Calculated properties

amorphous In-Ga-Zn oxide (In:Ga:Zn = 1:1:4), O atom (neighbours Ga at 1.85 Å (which has 4 O), Zn at 1.93 Å (3 O), Zn at 2.23 Å (4 O), In at 2.37 Å (5 O); 3.3 Å from the defect) at an O vacancy (charge +1; the missing O was bonded to 4 Zn; nearest metals Zn at 1.9 Å, Zn at 1.9 Å, Zn at 2.7 Å, Zn at 2.7 Å and Zn at 3.4 Å) | LAK on r2SCAN geometries (remark: a learned potential made the glass; it may ionize in a larger cell; this form is never the stable one in HSE06) | s-orbital spin population in the atom's PAW sphere: 0.004 electrons | atomic p spin population (PAW sphere): 0.042 electrons
Ir2CaB2 [Fddd], relaxed using the r2SCAN functional, a the shortest axis and c the longest | r²SCAN | ρ₀λ product along a (constant mean free path approximation): 47.6 ×10⁻¹⁶ Ω m² | ρ₀λ product along b (constant mean free path approximation): 27.4 ×10⁻¹⁶ Ω m² | (ρ₀λ)_c, constant mean free path: 62.1 ×10⁻¹⁶ Ω m² | constant-mean-free-path ρλ (harmonic mean over the three principal axes): 40.8 ×10⁻¹⁶ Ω m²
one Cu atom on a free-standing octahedral (1T) SnS2 monolayer missing one S atom from the upper face and a nearest S atom from the lower face | r2SCAN+rVV10 (remark: this method missed its lab check) | E_bind at the most favourable binding site, free-atom reference, positive when bound: 3.42 eV | penetration transition-state energy vs. free atom: -2.43 eV | energy relative to bulk Cu at its deepest site: 0.72 eV | energy of the penetration transition state referenced to bulk Cu: 1.70 eV | energy relative to an adatom on the pristine sheet at its deepest site: -0.25 eV | energy difference between the penetration transition state and an adatom on the pristine sheet, positive if the transition state is higher: 0.73 eV
AlPt [P213], suspended 1.5 nm diameter [110]-oriented nanowire, 84 atoms/cell, cell formula Al42Pt42 | PBEsol on rescaled r2SCAN geometries (remark: functionals differ widely on its moments) | density of states at the Fermi level: 0.342 states/(eV atom)